Calculated properties

Formula & Case & Functional & Principal component of A(¹⁴N) with the smallest absolute value [MHz] & ¹⁴N HFC principal value A$_{ii}$ (second largest in magnitude) [MHz] & Principal ¹⁴N hyperfine coupling constant of largest magnitude [MHz] & Core-polarization contribution to the ¹⁴N isotropic hyperfine coupling constant [MHz] \\
\hline
β-Si$_3$N$_4$ & Mg replacing Si (MgSi), charge 0, spin 1, about Cs symmetry, nucleus: N with 2 Si at 1.73 to 1.74 Å and 1 Mg at 1.98 Å, with the most spin & hybrid DFT (HSE06) & -5.68 & -6.25 & 47.0 & -17.6 \\